First-principles data

RPBE//r2SCAN+rVV10 gives the reaction Mg(tfac)* + F* → Mg vacancy + MgF(tfac)(g) (tfac = trifluoroacetylacetonate) at a top Mg atom (originally bonded to 5 F) on (110) facet of MgF2 (1.58 nm² supercell) (remark: not checked against measurements) an etch product desorption energy of 3.27 eV.
PBEsol on r2SCAN+rVV10 geometries predicts that a periodic (110) heterostructure of alternating B1-phase MgO and ZnO layers (3 and 1 cation planes in turn, stress-free, space group Pmmm, pseudocubic axes a ≤ b) (remark: this method missed its lab check) has an ε_∞,aa of 3.58, an optical dielectric constant along the b axis of 3.58 and an ε^∞_cc of 3.68.
r2SCAN+rVV10 gives the etch step (*O)3Si(CH3) + HF(g) + H2O(g) → (*O)2SiF(CH3) + *OH + H2O(g) (HF breaking the Si-O back bond, with H2O as the proton's relay) on α-cristobalite SiO2(101) with 4.9 Si-CH3 per nm² (cell area 1.63 nm²) an E_HOMO (slab, before reaction, vs. vacuum) of -7.32 eV, a LUMO level of the slab before the etch step (E_vac = 0) of -0.65 eV, a slab HOMO energy vs. vacuum after reaction, with any gas-phase product removed of -7.22 eV and a lowest unoccupied orbital energy ε_LUMO of the slab relative to E_vac (post-step, any volatile product removed) of -0.65 eV.
r2SCAN ΔSCF gives an O atom (bonded to 2 W at 2.14 to 2.15 Å and 2 Hf at 2.26 to 2.40 Å; 3.1 Å from the defect's centre; 1.5 Å into the amorphous HfO2 from the electrode's outer plane) at N on O's site (1.3 Å outside the electrode's outer plane) in a stack of W(110)/a-HfO2/W(110) stack with 6.2 extra O atoms per nm² (remark: atoms' shifts narrowly missed their lab check; one small model of the interface; the stack has a lower, rebuilt form) an O 1s BE shift vs. the same atom without the defect of 0.17 eV.
hybrid DFT (HSE06) gives a Si–C defect pair (Si_Hf–C_O) in baddeleyite-type HfO2 (oxygen site having 4 hafnium neighbours, mean distance 2.20 Å, excess of spin-up over spin-down worth 1 μB at charge +1 and 0 μB at charge 0) (remark: it has rearranged away from the named sites; one charge is never the lowest (negative U); such values missed their lab check) a photoluminescence linewidth at 0 K for recombination of a conduction-band electron with the defect in charge state +1 of 0.52 eV.
rev-vdW-DF2 predicts that the band of the bend of OH bonded to two Zn (the lower in wavenumber of 2 such; one mode per cell) at the reacting site before the step O-SiH3* + H2O → O-SiH2(OH)* + H2 (earlier: SiH3(NiPr2) binds at O-H and loses NiPr2 as HNiPr2) on amorphous InGaZnO4 surface with 6.9 OH groups per nm² (1.2 nm² surface cell) (remark: not checked against measurements; one small patch, and a learned potential made the glass) has an IR intensity per cell with the field normal to the surface of 0.0 km/mol.
DFT (r2SCAN) gives Ar at a vacancy trap on the Ir sublattice of IrAl (space group Pm-3m, no. 221) (Ar coordination: 8 Al + 6 Ir) (remark: not checked against measurements; the real crystal is probably full of vacancies, unlike this ideal one; the small cell strains the interstitial, raising its energy) an E_b of interstitial Ar to the vacancy (no ZPE, E_b > 0 for attraction) of 6.96 eV and an E_bind(Ar_i–vacancy) incl. ZPE (attraction positive) of 6.99 eV.
DFT (r2SCAN) predicts that Mg migration in bulk Ru (remark: this method missed its lab check) has a migration energy of the substitutional magnesium–ruthenium vacancy complex of 2.34 eV.
r2SCAN ΔSCF predicts that a Zn–Si defect pair (Zn_Ga–Si_Ga) in CuAu-I ordered InGaAs2 (In and Ga in alternate (001) planes (the real alloy is mostly random), charge 0, atom: Si with 4 As at 2.37 to 2.41 Å, part of the defect) (remark: such values missed their lab check; one k-point can split like atoms by about 0.3 eV; the frozen core may make Si's shifts 10 to 20% too large) has a Si 2p XPS chemical shift vs. Si on the Ga site (q = +1) of -0.26 eV, a Si 2p initial-state CLS vs. Si_Ga (q = +1) of -0.27 eV and a Si 2p XPS shift due to final-state effects (referenced to silicon substituting for gallium in the +1 charge state) of 0.01 eV.
hybrid DFT (HSE06) predicts that a Fe–Al defect pair (Fe_Ga–Al_Ga) in beta-Ga2O3 (charge +1, spin 2, on the Ga site with 6 O at a mean 2.00 Å and the Ga site with 6 O at a mean 2.00 Å, about C1 symmetry, nucleus: O with 1 Fe at 1.86 Å and 2 Ga at 1.88 to 1.89 Å, 1.86 Å from the atom with the most spin) (remark: the ground state is unsure) has a spin-up minus spin-down p occupation in the atom's PAW sphere of 0.030 electrons.
HSE06-D3(BJ)//r2SCAN+rVV10 gives the reaction AsH2* + H* → AsH* + H2(g) (elimination from an adsorbed fragment; the group's H leaves with the other site's H) at two bonded surface atoms (Ga-AsH2 and P-H) on otherwise uncovered GaP(110) (cell area 1.25 nm²) (remark: its k-points omit Γ, so the gap may be too wide) a calculated E_gap (thin slab, incl. surface states, before reaction) of 2.37 eV, a pre-reaction HOMO level of the slab relative to E_vac of -6.03 eV, a vacuum-aligned lowest empty level of the slab before the surface reaction of -3.66 eV, a calculated energy gap of the thin slab including surface states at the reaction's saddle point of 1.86 eV, a calculated electronic gap of the thin slab model with its surface states following the reaction and release of any volatile product of 2.19 eV and a slab HOMO energy vs. vacuum after reaction (any gas-phase product removed) of -5.88 eV.
transition-state theory with Eckart tunneling on ωB97M-V//ωB97X-D3(BJ) predicts that the gas-phase oxidative addition Ir[MeNC(Me)NMe](CO)2 + Si2H6 → Ir[MeNC(Me)NMe](SiH3)2(CO)2 (Me-amd: N,N'-dimethylacetamidinate) (remark: this method missed its lab check on rates; may be far slower at low pressure) has a base-10 logarithm of the limiting high-pressure rate constant k_∞ in cm³ molecule⁻¹ s⁻¹ at 100 °C of -21.1, a base-10 logarithm of the limiting high-pressure rate constant k_∞ in cm³ molecule⁻¹ s⁻¹ at 200 °C of -19.9, a base-10 logarithm of the limiting high-pressure rate constant k_∞ in cm³ molecule⁻¹ s⁻¹ at 300 °C of -19.0 and a base-10 logarithm of the limiting high-pressure rate constant k_∞ in cm³ molecule⁻¹ s⁻¹ at 400 °C of -18.4.
DFT (r2SCAN) predicts that an O atom (bonded to 3 In and 1 Zn; 3.79 Å from the defect) at interstitial H (charge +1; as a hydroxyl; nearest metals Zn at 2.4 Å, Zn at 2.5 Å, In at 2.6 Å, Ga at 2.6 Å and Ga at 2.8 Å) in amorphous In-Ga-Zn oxide (In:Ga:Zn = 4:1:1) (remark: not checked against measurements; a learned potential made the glass; without the cell's charged background, about 0.2 eV higher per unit of positive charge; with the core hole its sign may differ) has an initial-state oxygen 1s core-electron binding energy minus its mean value in the film without defects of 0.43 eV and an initial-state O 1s core-level shift (CLS) from the same atom's binding energy in the pristine structure of 0.09 eV.
RPBE predicts that Ta substituting for Cu at the Σ5 (310)[001] symmetric tilt grain boundary in fcc Cu (one Ta atom per 0.20 nm² of boundary, pulled along its normal at 0 K with the lateral lattice held, 40-site bicrystal 3.6 Å across at its narrowest with boundaries 12 Å apart, strain counted from the clean bicrystal's length, tension positive) has a σ_nn(ε = 18%) of 16.0 GPa, a σ_nn(ε = 21%) of 16.7 GPa and a σ_nn(ε = 22.5%) of 16.9 GPa.
B3LYP-D4/C-PCM with no outer waters gives [La(C5H7O2)(OH)(H2O)4]⁺ dissolved in water (distorted pentagonal bipyramidal, singlet, ligand bound by 2 carbonyl O; ligand, in any protonation state: acetylacetonate) a highest harmonic frequency of 3872 cm-1.
PBEsol on HSE06 geometries predicts that Ru at the Al position (Ru_Al) in sapphire (Al2O3) (charge 0, spin 1/2, about C3 symmetry, nucleus: O with 3 Al at 1.85 to 2.02 Å and 1 Ru at 2.03 Å, 2.03 Å from the atom with the most spin, mean of 3 alike) has a ¹⁷O isotropic hyperfine coupling constant of -1.09 MHz, an anisotropic part b of the ¹⁷O hyperfine interaction (A∥ = a_iso + 2b) of -4.36 MHz, a ¹⁷O quadrupolar coupling constant C_Q of 2.86 MHz and a net spin within the atom's Voronoi cell of 0.026 electrons.
HSE06 on r2SCAN geometries gives a Zn atom (bonded to 3 O and 1 H; to 4 O without the defect; 1.84 Å from the defect) at an O vacancy holding one H (charge -1; as H on metal; the missing O was bonded to 2 Ga and 2 Zn; nearest metals Ga at 1.7 Å, Zn at 2.1 Å, Ga at 2.3 Å, Zn at 2.4 Å and Zn at 2.8 Å) in gallium zinc oxide (amorphous, 1 Ga per 1 Zn) (remark: such values missed their lab check; a learned potential made the glass; it may ionize in a larger cell; metals trap two of the electrons) a C_Q(⁶⁷Zn) of 27.5 MHz.
hybrid DFT (HSE06) gives an O atom (bonded to 1 O at 1.45 Å and 2 Hf at 2.23 to 2.31 Å; 2.8 Å from the defect's centre; 1.6 Å into the monoclinic HfO2 from the interface) at an O vacancy with 2 Al in place of 2 Hf beside it (charge +2; 1.2 Å into the monoclinic HfO2 from the interface) in a stack of HfO2 (monoclinic, (001) orientation) on SiO2 (amorphous) (remark: one small model of the interface; atoms move off their sites) a ground-state intrinsic atomic orbital (IAO) charge on the oxygen atom of -0.42 e.
HSE06 (relaxed in HSE06) gives an extra H₂O molecule, whole or dissociated into two OH groups, in amorphous In-Zn oxide (In:Zn = 1:3) (at a site beside a void where it rests at charge 0 as two hydroxyls, with O bonded to Zn at 2.00 Å, In at 2.14 Å, Zn at 2.15 Å, and O bonded to Zn at 1.94 Å, Zn at 2.02 Å, Zn at 2.10 Å, Fermi level at the conduction band minimum, against water vapour) (remark: a learned potential made the glass; not checked against measurements, and a related check on crystals missed; without dispersion; one site in one model) an E_f (q = 0) of -1.20 eV.
hybrid DFT (HSE06) predicts that Pt on Si's site next to interstitial H in diamond cubic Si (space group Fd-3m) (in its lowest form at each charge) has a formation energy change ΔE_form of the defect in charge state 0 for a -1.5% hydrostatic change in cell volume of 10 meV, a formation energy change ΔE_form of the defect in charge state 0 for a +1.5% hydrostatic change in cell volume of -10 meV, a ΔE_f at -2% biaxial strain in the (001) plane, lowest-energy defect orientation, q = 0 of -83 meV, a change in defect formation energy at -1% strain under uniaxial stress along [110] for charge state 0, most favorable orientation of -58 meV and a change in defect formation energy at +1% strain under uniaxial stress along [110] for charge state 0, most favorable orientation of -47 meV.
hybrid DFT (HSE06) gives Sn_In with added F near the a-HfO2/a-In2O3 interface (a-In2O3 side of interface 1, d = 0.3 Å) (remark: one site in one model; its depth differs with its charge; not checked against measurements) a binding energy E_b referenced to an isolated F atom, positive for a bound state, for the Fermi level at the conduction band minimum of amorphous In2O3 of 3.30 eV.
hybrid DFT (HSE06) predicts that a Si vacancy near the interface of amorphous SiO2 on amorphous InGaZnO4 (a-SiO2 side of interface 1, d = 1.8 Å) (remark: one site in one model; a metastable level; includes a wider rearrangement of the stack; an unsure charge correction; this method missed its lab check) has a (-1/-2) charge transition level above the a-InGaZnO4 VBM of 1.55 eV.
rev-vdW-DF2 gives NiCl2 adsorbed on the NiSi (010) facet terminated by nickel and silicon (b axis shortest, c axis longest) (remark: this method missed its lab check; some starts fell apart, so it may be short-lived) an adsorption energy ΔE_ads (exothermic negative) of -3.85 eV and a formation energy w.r.t. Ni(s) + HCl(g) + H2(g) of -2.42 eV.
hybrid DFT (HSE06) predicts that a Ga dangling bond with two As and one O back-bond near the Al2O3/Ga-terminated GaAs(001) interface (0.8 Å into the GaAs from interface 1, the upper cation-terminated (001) face of GaAs against Al2O3, total charge 0, reaction: among the atoms of Ga-H + H′2, a step that breaks Al-H and H-H and forms Ga-H and H-H) (remark: one path at one site in one model; a more direct path may be much lower; the start was held apart, and is no minimum; a doubtful saddle; no saddle lies above both ends; not checked against measurements) has a forward activation energy of 0.00 eV.